Computed values

[AlF$_{4}$(H$_{2}$O)$_{2}$]⁻ in aqueous solution, octahedral, S = 0 by B3LYP-D4/C-PCM with 12 explicit outer waters => ⟨d(Al–F)⟩ 1.809 Å, average Al–O distance to the coordinated water molecules 1.965 Å, hydrogen-bond number N$_{HB}$ (donor: solute, acceptor: outer waters) 4, no. of H-bonds accepted from outer H₂O 6